DFT results

Task: estimate the r²SCAN+rVV10 result for As₂Sr₂Zn [Cmc2₁, orthorhombic].
Answer: mean Bader charge (Sr) 1.41 e, mean Bader charge (Zn) 0.35 e and mean Bader charge (As) -1.58 e

Task: estimate the DFT (r2SCAN) result for Ag₂Au₄CaGe [R-3m, rhombohedral].
Answer: mean Bader basin volume (Ca) 12.2 Å³, mean Bader basin volume (Ag) 17.6 Å³, mean Bader basin volume (Au) 22.1 Å³ and mean Bader basin volume (Ge) 15.2 Å³

Task: estimate the r²SCAN+rVV10 result for Ag₄Se₅Sn₂ [R-3m, rhombohedral].
Answer: states at the Fermi level 0.49 per eV per atom

Q: What does DFT (r2SCAN) give for GaMgZn [P-6m2, hexagonal]?
A: The mean Bader charge (Mg) is 1.59 e, the mean Bader charge (Zn) is -0.64 e and the mean Bader charge (Ga) is -0.94 e.

Task: estimate the DFT (r2SCAN) result for BGe₂Ru₃Sc₃ [P-62m, hexagonal].
Answer: field gradient Vzz (B) 0.00 ×10²¹ V/m²

Q: What does hybrid DFT (HSE06) give for K5PtO2Te [P4/mmm]?
A: The calculated least direct gap is 1.72 eV.

Q: What does r²SCAN+rVV10 give for CoPtS₄ [C2/m, monoclinic]?
A: The electrons per atom (filled shells, Co 3d) is 7.6, the band centre from the Fermi level (filled shells, Co 3d) is -1.77 eV, the electrons per atom (filled shells, Pt 5d) is 8.2, the band centre from the Fermi level (filled shells, Pt 5d) is -4.26 eV, the electrons per atom (filled shells, S 3p) is 4.4 and the band centre from the Fermi level (filled shells, S 3p) is -3.66 eV.

Task: estimate the hybrid DFT (HSE06) result for AgV2O6H [C2/c].
Answer: calculated least direct gap 3.26 eV and calculated band gap with spin-orbit coupling 3.09 eV

Q: What does DFT (r2SCAN) give for Sc4MgRu2Ga [R-3m]?
A: The absorption of a small sphere in water (400 to 700 nm) is 13 μm²/μm³ and the absorption of a small sphere in water (700 to 1350 nm) is 7.1 μm²/μm³.

Task: estimate the DFT (r2SCAN) result for Au₆SiSr₂Zn [R-3m, rhombohedral].
Answer: electrons per atom (filled shells, Au 5d) 9.8, band centre from the Fermi level (filled shells, Au 5d) -4.86 eV, electrons per atom (filled shells, Zn 3d) 10, band centre from the Fermi level (filled shells, Zn 3d) -7.65 eV, electrons per atom (filled shells, Si 3p) 3.4 and band centre from the Fermi level (filled shells, Si 3p) -4.35 eV

Q: What does DFT (r2SCAN) give for CuF₁₂K₄Mg₃ [Im-3m, cubic]?
A: The nearest neighbours (Mg–F) is 1.98 Å, the nearest neighbours (Cu–F) is 2.02 Å and the nearest neighbours (K–F) is 2.83 Å.

Task: estimate the DFT (r2SCAN) result for Mg₂Ni₃P [R-3m, rhombohedral].
Answer: absorption of a small sphere in water (400 to 700 nm) 19 μm²/μm³ and absorption of a small sphere in water (700 to 1350 nm) 4.6 μm²/μm³

Task: estimate the DFT (r2SCAN) result for AgCa₂Ga₇ [P-4m2, tetragonal].
Answer: interband ε2 (3 eV) 19 and interband ε2 (5 eV) 6.0

Q: What does DFT (r2SCAN) give for LaNi5Zn7 [Imm2]?
A: The absorption of a small sphere in water (400 to 700 nm) is 17 μm²/μm³ and the absorption of a small sphere in water (700 to 1350 nm) is 4.3 μm²/μm³.

Q: What does DFT (r2SCAN) give for Co₄Ge₄ScSn₂ [I-42m, tetragonal]?
A: The quadrupole coupling size (Ge) is 74.2 MHz and the highest NQR line (Ge) is 12.4 MHz.

Q: What does DFT (r2SCAN) give for IrPt₄U [F-43m, cubic]?
A: The mean Bader charge (U) is 1.89 e, the mean Bader charge (Ir) is -0.32 e and the mean Bader charge (Pt) is -0.39 e.

Q: What does r²SCAN+U give for Ba₂CaCr₂O₆ [I4/mmm, tetragonal]?
A: The mean spins with what they induce (Cr) is 3 μB.

Q: What does r²SCAN+U give for MoO₄Ta [I4₁md, tetragonal]?
A: The electron density of states mass is 1.3 m_e, the effective density of conduction states at 300 K is 3.5e+19 per cm³, the distance to the next conduction band of its spin is 0.57 eV, the distance to the conduction bottom of the other spin is 0.23 eV, the hole mass is 1.3 m_e and the hole density of states mass is 4.3 m_e.

Task: estimate the DFT (r2SCAN) result for Co₄CuNiS₈ [F-43m, cubic].
Answer: quadrupole coupling size (Ni) 3.66 MHz, highest NQR line (Ni) 1.83 MHz, field gradient Vzz (Co) -2.68 ×10²¹ V/m², field gradient's asymmetry (Co) 0.04, quadrupole coupling size (Co) 27.2 MHz and highest NQR line (Co) 5.82 MHz

Q: What does DFT (r2SCAN) give for ScRu3Ga2 [Cmmm]?
A: The electrons per atom (filled shells, Ga 4p) is 2.1 and the band centre from the Fermi level (filled shells, Ga 4p) is -3.34 eV.

Task: estimate the DFT (r2SCAN) result for LaGa4 [Imma].
Answer: elastic constant (C11) 103 GPa, elastic constant (C12) 47.6 GPa, elastic constant (C13) 56.1 GPa, elastic constant (C22) 124 GPa, elastic constant (C23) 31.2 GPa and elastic constant (C33) 120 GPa

Task: estimate the r²SCAN+rVV10 result for Am₂Bi [I4/mmm, tetragonal].
Answer: colour CIELAB (L*) 66, colour CIELAB (a*) -2, colour CIELAB (b*) -3 and colour CIELAB (C*) 4

Q: What does DFT (r2SCAN) give for Cu₂Ga₂PdPtTi₂ [P-4m2, tetragonal]?
A: The nearest neighbours (Cu–Ga) is 2.63 Å, the nearest neighbours (Pd–Ga) is 2.63 Å, the nearest neighbours (Ti–Cu) is 2.64 Å and the nearest neighbours (Ti–Pt) is 2.64 Å.

Q: What does DFT (r2SCAN) give for europium-151 Mössbauer spectra of CuEuO₆Se₂ [C2/c, monoclinic]?
A: The isomer shift against EuF3 (Eu) is -7.3 mm/s.